Computed values

## Ba2GeTe2F2 in P-4m2, Sb substituting for Te, 1 in 8
DFT-PBEsol results
substitution energy: 1.27 eV

## BiGaPt2Zr2 in I-42d
r2SCAN+rVV10 results
mean atomic volume: 21.1 Å3/atom

## PtIr2 in P-3m1, (0001) surface plane, d_slab = 13.4 Å
OFR2 results
workfunction: 5.60 eV

## Sr2CaPd4Sb3 in C222, Au substituting for Pd (site 2 of 3), 1 in 12
r2SCAN-L results
electronic DOS in a window of about ±0.4 eV centered on the Fermi energy: 0.435 states/eV per atom

## CuAg8 in R-3
DFT-PBEsol results
electronic DOS in a window of about ±0.2 eV centered on the Fermi energy: 0.280 states/eV per atom

## Cs4H3Br in Pmmm
DFT-PBEsol results
B_0: 11 GPa

## Ca3Ir4Sn4 in I-43m
SG4 results
remark: doubtful: it includes the strain energy of another functional's geometry
formation enthalpy: -0.48 eV atom⁻¹

## AuMnO3 in P21/m, (100) surface plane, d_slab = 4.4 Å
DFT-r2SCAN results
remark: not the ground state
total magnetic moment per atom: 0.80 μB/atom

## InCd2SbO6 in R3
DFT-HSE06 results
calculated largest spacing between adjacent energy levels near the Fermi level: 2.403 eV
calculated gap between the highest occupied and lowest unoccupied levels: 2.403 eV

## ZnAgLa2 in Pm
vdW-DF2 results
electronic DOS in a window of about ±0.4 eV centered on the Fermi energy: 1.094 states/eV per atom

## titanium disulfide (TiS2) in I41/amd, substitutional Te on the Ti site (Te_Ti), site fraction 1/8
DFT-HSE06 results
calculated largest spacing between adjacent energy levels near the Fermi level: 0.428 eV
calculated gap between the highest occupied and lowest unoccupied levels: 0.428 eV
experimental value: undoped TiS2 (1T, P-3m1): band gap 0.17 eV

## diniobium carbide (Nb2C) in Pnma, substitutional Sc on the Nb site (Sc_Nb) (site 2 of 2), site fraction 1/16
DFT-r2SCAN results
electronic DOS in a window of about ±0.4 eV centered on the Fermi energy: 0.501 states/eV per atom